Computed values

Co3Ge (cobalt germanide) [P63/mmc, no. 194] | r2SCAN (remark: the magnetic order is undecided) | site magnetic moment (max.) 1.56 Bohr magnetons | saturation magnetization 1.13 T | absolute spin polarisation at the Fermi level 52 % | FM stabilisation energy against the most favourable competing order 1 meV per magnetic atom
Mn2PdBi2 intermetallic [P3m1, no. 156] | r2SCAN+rVV10 | site magnetic moment (max.) 4.24 Bohr magnetons | saturation magnetization 0.86 T | absolute spin polarisation at the Fermi level 49 % | FM stabilisation energy against the most favourable competing order 118 meV per magnetic atom
ZnNiO2 (zinc nickel oxide) [Fd-3m, no. 227] | r2SCAN+U | site magnetic moment (max.) 1.69 Bohr magnetons | saturation magnetization 0.00 T | FM stabilisation energy against the most favourable competing order -5 meV per magnetic atom
Ni2Sb2Se5 [Cm, no. 8] | r2SCAN+rVV10 | site magnetic moment (max.) 1.27 Bohr magnetons | saturation magnetization 0.00 T
MoBr3 (molybdenum bromide) [Fddd, no. 70] | r2SCAN+U+rVV10 | site magnetic moment (max.) 2.32 Bohr magnetons | saturation magnetization 0.00 T | FM stabilisation energy against the most favourable competing order -1.6 meV per magnetic atom
CaFe2ScN3 (calcium iron scandium nitride) [P21/m, no. 11] | r2SCAN | site magnetic moment (max.) 3.15 Bohr magnetons | saturation magnetization 0.00 T | FM stabilisation energy against the most favourable competing order -243 meV per magnetic atom
Na9Li4Fe3Zr3Ti5O27 [P1, no. 1] | r2SCAN | site magnetic moment (max.) 3.54 Bohr magnetons | saturation magnetization 0.00 T | FM stabilisation energy against the most favourable competing order -407 meV per magnetic atom
MnSnVO6 (manganese tin vanadium oxide) [P21/c, no. 14] | r2SCAN+U (remark: the magnetic order is undecided) | site magnetic moment (max.) 3.34 Bohr magnetons | saturation magnetization 0.44 T | FM stabilisation energy against the most favourable competing order 0.0 meV per magnetic atom
BaCuFeF6 (barium copper iron fluoride) [Pnma, no. 62] | r2SCAN+U (remark: the magnetic order is undecided) | site magnetic moment (max.) 3.73 Bohr magnetons | saturation magnetization 0.47 T | absolute spin polarisation at the Fermi level 100 %
CoNi2Ge2 (cobalt nickel germanide) [Cmcm, no. 63] | r2SCAN | site magnetic moment (max.) 1.19 Bohr magnetons | saturation magnetization 0.00 T | absolute spin polarisation at the Fermi level 0.00 % | FM stabilisation energy against the most favourable competing order -13 meV per magnetic atom
BaCoN [P42/mmc] | r2SCAN | site magnetic moment (max.) 1.47 Bohr magnetons | saturation magnetization 0.00 T | absolute spin polarisation at the Fermi level 0.00 % | FM stabilisation energy against the most favourable competing order -328.8 meV per magnetic atom
Mo3N4 (molybdenum nitride) [Pbcn, no. 60] | r2SCAN | site magnetic moment (max.) 0.82 Bohr magnetons | saturation magnetization 0.00 T | absolute spin polarisation at the Fermi level 0.00 %